| compound | symmetry | case | theory | computed band gap [eV] |
|---|---|---|---|---|
| Y2AgCd | P4/mmm | biaxially strained by +3.6% in the (001) plane, cell otherwise fixed | HSE06 | 0.00 |